First-principles data

With r2SCAN, we obtain for orthorhombic LuCoGe (lutetium cobalt germanide) in No. 62 a Lu-site Vzz of -9.52 ×10²¹ V/m², a Lu quadrupolar asymmetry parameter ηQ of 0.46, an abs(CQ) for Lu of 804 MHz, a highest zero-field quadrupole resonance frequency of the Lu nuclei of 168 MHz, a Co-site Vzz of -5.92 ×10²¹ V/m² and a Co quadrupolar asymmetry parameter ηQ of 0.69.